Computed values

TlGa3Ge4Te4 in Cm, sheet, 2 layers
functional: PBE+D3(BJ)
remark: doubtful
valence band maximum below the vacuum level: 4.5 eV

ordered Hf0.5Zr0.5O2 in Cmmm, Ti_Hf defect, 1 out of 4
functional: PBE
unit-cell edge length a: 6.869 angstrom
lattice constant b: 6.884 angstrom
c: 3.218 angstrom
doped-site bond distance d_avg, averaged over the 6 nearest neighbours: 2.011 angstrom
relative change in volume per atom: -2.102 %